Crystal & Space group & Case & Functional & Remark & Result \\
\hline
Y$_6$BS$_5$ & C2/m, No. 12 & (100) surface plane, t$_{film}$ = 9.4 Å & HSE06 & - & workfunction 3.34 eV \\
CoCu5Sn6 & R-3 & (11-20) surface, 3.5 Å film & PBEsol & doubtful & D(E) averaged from about 0.2 eV below to about 0.2 eV above E$_F$ 0.472 states/eV per atom \\
IrPd2Te6 & P-31m & - & HSE06 & - & computed E$_g$ 0.00 eV \\
Sn$_3$Nb$_2$S$_6$Se$_4$ & P1, No. 1 & indium-for-tin substitution (next to 4 S and 2 Se), on 1 of 6 sublattice sites & r²SCAN+D3(BJ) & - & a-axis lattice constant 3.630 Å; length of lattice vector b 5.963 Å; c lattice constant 16.57 Å; mean dopant-site bond length (CN = 6) 2.668 Å; relative change in volume per atom -0.348 % \\
ZrTiTa3Si4 & P21 & - & r2SCAN & - & formation enthalpy -0.78 eV/atom \\
RuSc$_6$Ge$_2$ & P-62m, No. 189 & - & PBEsol & - & mean atomic volume 19.8 Å³/atom \\
AlGaSe$_3$ & R3c, No. 161 & (11-20) surface plane, t$_{film}$ = 6.4 Å & PBEsol & doubtful: the cells may differ in a second way, such as a distortion that only some of them made, so their differences needn't come from the stated change & ionization potential 5.62 eV \\
HfMgAs$_2$ & - & film, in (11-20) orientation,, slab thickness of about 8 Å, surface indexed in the ordered cell & LDA & - & D(E) averaged from about 0.2 eV below to about 0.2 eV above E$_F$ 0.206 states/eV per atom \\
Zn$_2$PdNb & - & film, in (110) orientation,, ~8 Å thick, indexed on the ordered crystal's axes, outermost Nb replaced by W & HSE06 & - & workfunction 4.44 eV \\
In$_2$PtSc & Cmcm, No. 63 & (001) surface plane, t$_{film}$ = 15.1 Å & HSE06 & - & computed E$_g$ 0.00 eV \\
HfZrFe4 & F-43m & Ru substituting for Fe, 1 in 16 & r2SCAN & - & substitution energy -0.54 eV \\
LiBiF4 & I41/a & - & r2SCAN & - & formation enthalpy -2.80 eV/atom \\
Pt$_4$Ta & I4/m, No. 87 & (100) surface plane, t$_{film}$ = 12.5 Å & PBEsol & - & E$_{surf}$ 2.57 J/m^2 \\
Pt$_3$SSe$_3$Te$_2$ & Cm, No. 8 & neutral tellurium-on-selenium antisite (site 1 of 3), relative to the pure elements, supercell of 27 atoms & rVV10 & - & E$_{form}$ 0.29 eV \\
delafossite CuYO$_2$ & R-3m, No. 166 & scandium-for-copper substitution, on 1 of 7 sublattice sites & HSE06 & - & a-axis lattice constant 3.528 Å; c lattice constant 17.27 Å; mean dopant-site bond length (CN = 2) 1.942 Å; relative change in volume per atom 1.167 % \\
Ti2GaN & P63/mmc & W substituting for Ga, 1 in 8 & r2SCAN & - & a-axis lattice constant 2.990 Å; c lattice constant 13.36 Å; mean dopant-site bond length (CN = 12) 2.883 Å; relative change in volume per atom -0.072 % \\